| Compound | Symmetry | System | Functional | Remark | Result |
|---|---|---|---|---|---|
| reaction IrO(EtCp)* → Ir(EtCp)* + O* on Ir(111) | - | - | harmonic transition-state theory on optB88-vdW//rev-vdW-DF2 | the same calculation in rev-vdW-DF2 missed its lab check on barriers; an adsorbate's ring lies on the surface, and has nearly left its metal | log10 of the rate constant of the forward reaction in s⁻¹ at 200 °C 9.6; log10 of the rate constant of the forward reaction in s⁻¹ at 300 °C 10.4; log10 of the rate constant of the forward reaction in s⁻¹ at 400 °C 10.9 |
| Fe_6 cluster supported on a MoTe₂ monolayer | - | minimum-energy configuration found, non-reacted with the surface | r2SCAN+rVV10 | this method missed its lab check; a larger cell may hold a lower, longer shape; rests on an intact structure that is metastable against reacting with the surface | reaction energy for dissociation into adsorbed fragments of 4 and 2 atoms 2.23 eV; reaction energy for dissociation into adsorbed fragments of 3 and 3 atoms 1.53 eV |
| CF₄ on the bare AlN(101̄0) surface | - | not dissociated, surface concentration 1.08E14 cm-2 | RPBE-D3//r2SCAN+rVV10 | not checked against measurements | E_ads (negative for stable adsorption) -0.15 eV |
| a-SiO₂ with 4.1 OH/nm² | - | reaction O-H* + O-Ni(C5H5)* → (O)2Ni* + CpH (later ligand exchange; following O-H* + NiCp2 → O-Ni(C5H5)* + CpH; the grafted Ni is bonded to one O and one OH of the surface), 1.45 nm² simulation cell | HSE06-D3(BJ)//r2SCAN+rVV10 | not checked against measurements; one patch of a glass that a learned potential made | ΔE_rxn (separated products) 1.93 eV; energy of reaction to the adsorbed products (desorption not included) 0.70 eV; energy of desorption of the gaseous product 1.23 eV |
| the reaction Al(CH3CH(CH2)CH3)3* → Al(CH3CH(CH2)CH3)2* + CH3CH(CH2)CH3* on Al-terminated RuAl(100) precovered with 1.9 acac per nm² | - | 1.61 nm² cell, acac: acetylacetonate | harmonic transition-state theory on optB88-vdW//rev-vdW-DF2 | the same calculation in rev-vdW-DF2 missed its lab check on clean surfaces' barriers; the barrier may be too high, as the path starts above the reactants' lowest state; only an estimate, as no saddle converged; may be too fast, as any rise to the separated fragments isn't counted | log10 of the rate constant of the forward reaction in s⁻¹ at 200 °C 1.0; log10 of the rate constant of the forward reaction in s⁻¹ at 300 °C 2.9; log10 of the rate constant of the forward reaction in s⁻¹ at 400 °C 4.3 |
| clean, distorted cubic TaN(100) surface | - | surface Ta atom (bonded to 5 N, and to S of the adsorbate; 0.1 Å below the adsorbate-free surface's top heavy atom) beside reacted SF4 (split into S (on Ta) and 4 × F (on Ta)), areal coverage of 0.65 per square nanometer | r2SCAN ΔSCF on r2SCAN+rVV10 geometries | its lab check passed, but had no case like this; the thin slab distorts; the surface is metastable, as it has a lower form; the slab is probably too thin, so it may be 0.4 eV off; its calibration, in a metal, may not carry over; other products may be lower | Ta 4f7/2 BE (vs. EF, one-point calibration to experiment) 24.51 eV |
| the gas-phase oxidative addition Mo(CH2CHCHCH2)2 + SiH2Cl2 → Mo(CH2CHCHCH2)2(SiH2Cl)Cl | - | - | PBE0-D3(BJ)//ωB97X-D3(BJ) | the same calculation in ωB97M-V missed its lab check on activation energies; a lower saddle may exist | Δ‡H at 298 K (triplet PES, referenced to separated reactants) -13.4 kJ mol⁻¹ |
| non-crystalline Ga-Zn oxide of metal composition Ga:Zn = 1:2 | - | Zn atom (bonded to 3 O; to 4 O without the defect; 2.47 Å from the defect) at an O vacancy (charge +2; the missing O was bonded to 4 Zn; nearest metals Zn at 2.4 Å, Zn at 2.5 Å, Zn at 2.7 Å, Zn at 2.8 Å and Zn at 3.2 Å) | r2SCAN | not checked against measurements; a learned potential made the glass; without the cell's charged background, about 0.2 eV higher per unit of positive charge; with the core hole its sign may differ | initial-state Zn 1s binding energy relative to the average for zinc in the defect-free film 0.93 eV; initial-state ΔBE(Zn 1s) vs. the same atom without the defect 0.74 eV |
| δ-ZnCl2(100) | - | ligand transfer Cl* + Sn(acac)2 → acac* + SnCl(acac), which hands acac to a top Zn atom (originally bonded to 4 Cl), 1.82 nm² cell | ωB97M-V//r2SCAN+rVV10 | r2SCAN+rVV10 missed its lab check on barriers; a lower path may exist; includes a rearrangement after desorption; no saddle was found | max_(i<j) (Ej − Ei) along the reaction path, including desorption 1.10 eV |
| gas-phase dissociative ionization e⁻ + MnCp(CO)(PH3) → MnCp(PH3) + CO⁺ + 2 e⁻ | - | - | r2SCAN-D4//ωB97X-D3(BJ) | not checked against measurements; a ground state's spin is unsure | 0 K thermochemical threshold energy 15.62 eV |
| baddeleyite (zirconia) | - | vacancy–strontium complex (Va_O–Sr_Zr), charge -1, spin 1/2, on the O site with 3 Zr at a mean 2.09 Å, about C1 symmetry, nucleus: Zr with 7 O at 2.04 to 2.29 Å, 3.53 Å from the atom with the most spin | DD-PBE0 on HSE06 geometries | - | Voronoi atomic spin population ρ 0.006 electrons |
| hexagonal lanthanum oxide | - | vacancy–aluminum complex (Va_O–Al_La), charge -2, spin 1, on the O site with 4 La at a mean 2.39 Å, about C1 symmetry, nucleus: La with 6 O at 2.38 to 2.84 Å, with the most spin | r2SCAN on HSE06 geometries | hardly checked against measurements for such a metal; the ground state is unsure; probably depends on the cell's size; the orbital term is left out, and may be large; the isotropic part lacks core polarization | A_iso(¹³⁹La) 47.7 MHz; lanthanum-139 axial hyperfine parameter b (with A∥ = a + 2b) 6.83 MHz |
| C-type yttrium oxide | - | substitutional vanadium on the yttrium site, Y sublattice position coordinated by 6 O atoms, mean separation 2.28 Å, total spin magnetization 0 μB (charge state +2), 1 μB (charge state +1) | r2SCAN + one-dimensional multiphonon theory with HSE06 coupling | the host also self-traps holes; such values missed their lab check badly, and real capture can be far faster | hole trapping cross-section at room temperature, direct multiphonon mechanism, trap charge +1 before capture 1.5e-20 cm² |
| amorphous-phase In₂O₃ | - | O atom (bonded to 3 In; to 4 In without the defect; 2.51 Å from the defect) at an O vacancy holding two H (charge +2; as one H on metal and a hydroxyl; the missing O was bonded to 4 In; nearest metals In at 2.0 Å, In at 2.3 Å, In at 2.4 Å, In at 2.9 Å and In at 4.0 Å) | LAK on r2SCAN geometries | such values missed their lab check; a learned potential made the glass | ¹⁷O C_Q 4.54 MHz |
| α-Al₂O₃(0001) with mixed termination after chlorination, 5.1 terminal Cl and 5.1 bridging OH per square nanometre | - | N atom (in C4H12NSi; bonded to 2 C and Si, and to Al of the surface) of the adsorbed product of the step O-H* + SiH2(NEt2)2 → O-SiH2(NEt2)* + HNEt2, areal coverage of 0.73 per square nanometer | PBEsol ΔSCF on r2SCAN+rVV10 geometries | its lab check passed, but had no case like this; the product may have lower forms | N 1s BE (vs. E_vac of the adsorbate-free surface, one-point calibration to experiment) 405.35 eV |
| fully OH-covered Si-face 4H-SiC(0001) surface (one OH on each surface Si) | - | band of the bend of OH bonded to Si (mixed with the rock of CH3 bonded to N; the highest in wavenumber of 4 such; one mode per cell) at the reacting site after the step O-H* + Hf(NMe2)4 → O-Hf(NMe2)3* + HNMe2, slab model with a cell area of 1.0 nm² | rev-vdW-DF2 | not checked against measurements; an idealized termination; the product may have lower forms | infrared intensity per cell for polarization perpendicular to the surface 34 km/mol |
| diamond cubic Si | Fd-3m | S on Si's site next to Sb on Si's site, net spin 0 μB at charge +1 and 1 μB at charge 0 | HISS | it has rearranged away from the named sites; depends on the cell's size; such barriers missed their lab check, and real ones can be far lower | Marcus barrier for conduction-band electron capture by the +1 charge state 0.01 eV |
| one Cl atom on free-standing graphene with a divacancy whose 4 rim atoms are replaced by N and O in turn | - | - | r2SCAN+rVV10 | r2SCAN+rVV10 missed the one such barrier measured; bonds of the sheet break open; the atom probably desorbs more easily than it passes | activation barrier for migration from the landing site through the 2D layer 2.79 eV |
| bare Cu(111) | - | C atom (in CO; bonded to O, and to 3 Cu of the surface) of the adsorbed product of the step CoCp(CO)2 → Co(C5H5)(CO)* + CO*, coverage 1.14 per nm² | RPBE ΔSCF on r2SCAN+rVV10 geometries | its lab check passed, but had no case like this; not fully relaxed in its magnetic state; the product may have lower forms | C 1s BE (vs. EF, one-point calibration to experiment) 285.56 eV |
| the gas-phase dissociative ionization e⁻ + Zr(NH2)2(NMe2) → Zr(NH2)2 + NMe2⁺ (rearranged) + 2 e⁻ | - | - | CCSD(T)//ωB97X-D3(BJ) | not checked against measurements; a ground state's spin is unsure | 0 K thermochemical threshold energy 9.85 eV |
| alpha-As2Te3 | C2/m | interstitial Ag | r2SCAN+rVV10 | - | Q_Bader(Ag), q = +1 0.20 e |
| the C11b WSi2(110) / 7 atomic planes of N-terminated rock-salt TaN(111) / C11b WSi2(110) junction | - | listed from the bottom up, matched at 3:7:3 surface cells, strained by up to 3.4%, each crystal's close-packed rows turned from the last one's by 19° then 19° | LAK + Landauer transport | the same calculation in r2SCAN missed its lab check on sharp joins of pure metals; an idealized interface; a layer is distorted or partly rebuilt; sensitive to the cell, as the crystal has few channels | RA 44.1 fΩ m²; specific Landauer conductance (per unit area) 0.01933 ×10¹⁵ S/m² |
| bare W(110) | - | C atom (bonded to 2 H, C and Zn, and to W of the surface) of intact adsorbed ZnEt2, coverage 0.88 per nm² | r2SCAN ΔSCF on r2SCAN+rVV10 geometries | its lab check passed, but had no case like this; at best metastable, as a reacted form is lower | C 1s BE (vs. EF, one-point calibration to experiment) 283.73 eV |
| gaseous Ru(allyl)I(CO) | - | name: (allyl)(carbonyl)iodoruthenium | binary-encounter-Bethe (BEB) theory on G0W0 levels//ωB97X-D3(BJ) | not checked against measurements | total electron impact ionisation cross-section at 10 eV 0.799 Å²; total electron impact ionisation cross-section at 12 eV 2.60 Å²; total electron impact ionisation cross-section at 15 eV 5.49 Å²; total electron impact ionisation cross-section at 20 eV 10.2 Å²; total electron impact ionisation cross-section at 30 eV 16.9 Å²; total electron impact ionisation cross-section at 50 eV 21.8 Å² |